Calculated properties

formula, case, functional, remark, result
amorphous SiO2 surface with Si-CH3 species at an areal density of 4.1 nm⁻², "O atom (in C3H6O2; bonded to H and C; donating an H bond to O) of reacted EtCOOH (turned into C4H9O2 (with CH3 from the slab, on Si)), surface coverage 0.69 nm⁻²", PBEsol ΔSCF on r2SCAN+rVV10 geometries, "its lab check passed, but had no case like this; one small patch, and a learned potential made the glass; other products may be lower", "O 1s core-level binding energy (CLBE, from the surface's pre-adsorption vacuum level, aligned to one measured peak) 537.89 eV; O 1s BE shift from the substrate signal 0.58 eV"
hydroxylated α-Al2O3 (0001) facet with bridge-bonded OH at a surface concentration of 15.3/nm², "surface O atom (bonded to 2 Al, and to C of the adsorbate; accepting an H bond from O; level with the adsorbate-free surface's top heavy atom) beside reacted CH2 (turned into CH3 (with H from the slab, on O)), surface coverage 0.73 nm⁻²", HSE06 ΔSCF on r2SCAN+rVV10 geometries, other products may be lower, "O 1s core-level binding energy (CLBE, from the surface's pre-adsorption vacuum level, aligned to one measured peak) 535.51 eV; O 1s BE shift from the substrate signal 1.35 eV"
bare Ru(0001) slab, "O atom (bonded to C, and to Ru of the surface) of intact adsorbed HCOOH, surface coverage 0.99 nm⁻²", r2SCAN ΔSCF on r2SCAN+rVV10 geometries, "at best metastable, as a reacted form is lower", "O 1s binding energy (referenced to the Fermi level, calibrated to one measured line) 532.37 eV"
(2×2)-O_fcc/Ir(111) at θ_O = 0.25, "surface O atom (bonded to 3 Ir, and to Hf of the adsorbate; 0.1 Å above the adsorbate-free surface's top heavy atom) beside intact adsorbed Hf(NMe2)4, surface coverage 0.98 nm⁻²", RPBE ΔSCF on r2SCAN+rVV10 geometries, "its lab check passed, but had no case like this", "O 1s binding energy (referenced to the Fermi level, calibrated to one measured line) 530.50 eV"
clean a-InGaZnO4 slab, "surface O atom (bonded to Ga, Zn and In, and to Ga of the adsorbate; 1.7 Å below the adsorbate-free surface's top heavy atom) beside intact adsorbed GaCl3, surface coverage 0.86 nm⁻²", r2SCAN ΔSCF on r2SCAN+rVV10 geometries, "its lab check passed, but had no case like this; one small patch, and a learned potential made the glass; partly dissociated, with a bond stretched by over 18%", "O 1s core-level binding energy (CLBE, from the surface's pre-adsorption vacuum level, aligned to one measured peak) 536.73 eV; O 1s BE shift from the substrate signal 0.69 eV; initial-state contribution to the O 1s core-level shift relative to the substrate peak 0.70 eV; O 1s XPS shift due to final-state effects, measured from the substrate's own peak -0.01 eV"
"Si(100)-(2×1), with one OH and one H on each dimer, and every OH on the same side of the row", "O atom (in C7H6O; bonded to C, and to Si of the surface) of reacted benzaldehyde (inserted into a surface Si-Si bond), coverage 0.85 per nm²", PBEsol ΔSCF on r2SCAN+rVV10 geometries, "its lab check passed, but had no case like this; other products may be lower", "O 1s core-level binding energy (CLBE, from the surface's pre-adsorption vacuum level, aligned to one measured peak) 536.22 eV"
bare Rh(111) slab, "O atom (bonded to Ru) of intact adsorbed RuO4, surface coverage 1.01 nm⁻²", r2SCAN ΔSCF on r2SCAN+rVV10 geometries, "its lab check passed, but had no case like this; partly dissociated, with a bond stretched by over 18%; at best metastable, as a reacted form is lower", "O 1s binding energy (referenced to the Fermi level, calibrated to one measured line) 529.50 eV"
bare Mo(110) slab, "O atom (in ClMoO2; bonded to Mo, and to 3 Mo of the surface; one of 2 alike) of reacted MoO2Cl2 (split into ClMo (on Mo), 2 × O (on Mo) and Cl (on Mo)), surface coverage 0.89 nm⁻²", PBEsol ΔSCF on r2SCAN+rVV10 geometries, "its lab check passed, but had no case like this; other products may be lower", "O 1s binding energy (referenced to the Fermi level, calibrated to one measured line) 530.83 eV"
structurally distorted (100)-oriented cubic TaN with a bare surface, "O atom (bonded to O, and to Ta of the surface; one of 2 alike) of intact adsorbed O2, surface coverage 0.65 nm⁻²", r2SCAN ΔSCF on r2SCAN+rVV10 geometries, "its lab check passed, but had no case like this; the thin slab distorts; the surface is metastable, as it has a lower form; the slab is probably too thin, so it may be 0.4 eV off; at best metastable, as a reacted form is lower", "O 1s binding energy (referenced to the Fermi level, calibrated to one measured line) 530.89 eV"
amorphous SiO2 between TaN(001) electrodes with 4.0 more O per nm², O atom (bonded to 2 Si at 1.64 to 1.66 Å with an angle of 134°; 5.3 Å into the amorphous SiO2 from the electrode's outer plane) in a stack, LAK ΔSCF on r2SCAN geometries, atoms' shifts narrowly missed their lab check; one small model of the interface; the oxide's binding energies are probably too high, "O 1s binding energy relative to the Fermi level, calibrated to one measured line 532.61 eV"
clean RuAl(110), "O atom (in C4O4W; bonded to C; one of 2 alike) of reacted W(CO)6 (split into C4O4W (on Al and Ru) and 2 × CO (on Ru)), surface coverage 1.00 nm⁻²", r2SCAN ΔSCF on r2SCAN+rVV10 geometries, "its lab check passed, but had no case like this; other products may be lower; a charge-transfer final state, so the main line may lie higher", "O 1s binding energy (referenced to the Fermi level, calibrated to one measured line) 532.01 eV"
hydroxylated monoclinic HfO2 (-111) facet with 2.3 terminal OH and 2.3 μ-OH groups per nm², "surface O atom (bonded to 3 Hf, and to Hf of the adsorbate; 1.0 Å below the adsorbate-free surface's top heavy atom) beside the adsorbed product of the step (O)2Hf(NEtMe)2* + H2O → (O)2Hf(NEtMe)(OH)* + HNEtMe (earlier: Hf(NEtMe)4 binds at O-H and loses NEtMe as HNEtMe, then the grafted group loses NEtMe as HNEtMe to another O-H), surface coverage 0.76 nm⁻²", PBEsol ΔSCF on r2SCAN+rVV10 geometries, "its lab check passed, but had no case like this; the product may have lower forms", "O 1s core-level binding energy (CLBE, from the surface's pre-adsorption vacuum level, aligned to one measured peak) 535.48 eV; O 1s BE shift from the substrate signal 0.14 eV"
gaseous nitrosyl fluoride (FNO), "O atom (bonded to N), isolated molecule", PBEsol ΔSCF on r2SCAN+rVV10 geometries, -, "oxygen 1s ionisation energy referred to the vacuum level and calibrated against one measured line 543.70 eV; O 1s XPS peak shift in binding energy, referenced to O with 2 bonded H neighbours in H2O vapour 3.80 eV"
clean (010) surface of β-Ga2O3, -, r2SCAN ΔSCF on r2SCAN+rVV10 geometries, "its lab check passed, but had no case like this; the surface is metastable, as it has a lower form", interior O 1s XPS peak position (ca. 4 Å deep) on a vacuum-referenced binding-energy scale calibrated with one measured line 536.34 eV
"O-terminated TiN(111) (1 ML of O on the sites of the next N layer, with H on one third of the O atoms)", "surface O atom (bonded to 3 Ti, and to Ga of the adsorbate; level with the adsorbate-free surface's top heavy atom) beside intact adsorbed GaMe3, surface coverage 1.08 nm⁻²", r2SCAN ΔSCF on r2SCAN+rVV10 geometries, "its lab check passed, but had no case like this; an idealized termination", "O 1s binding energy (referenced to the Fermi level, calibrated to one measured line) 530.59 eV"
hydroxylated anatase TiO2(001) slab with 4.7 terminally bound OH per nm² of surface, "surface O atom (bonded to Ti, and to Ti of the adsorbate; level with the adsorbate-free surface's top heavy atom) beside the adsorbed product of the step O-Ti(NMe2)3* + H2O → O-Ti(NMe2)2(OH)* + HNMe2 (earlier: Ti(NMe2)4 binds at O-H and loses NMe2 as HNMe2), surface coverage 0.78 nm⁻²", r2SCAN ΔSCF on r2SCAN+rVV10 geometries, "its lab check passed, but had no case like this; the real surface's full reconstruction is left out; the product may have lower forms", "O 1s core-level binding energy (CLBE, from the surface's pre-adsorption vacuum level, aligned to one measured peak) 535.31 eV; O 1s BE shift from the substrate signal -0.34 eV; initial-state contribution to the O 1s core-level shift relative to the substrate peak -0.59 eV; O 1s XPS shift due to final-state effects, measured from the substrate's own peak 0.25 eV"